Calculated properties

With DFT-PBEsol, we obtain for Zn4Pd3Mg2 (010) (C2/m, monoclinic) (5.9-Å-thick slab) a density of states within about 0.2 eV of the Fermi level of 0.390 states/eV per atom.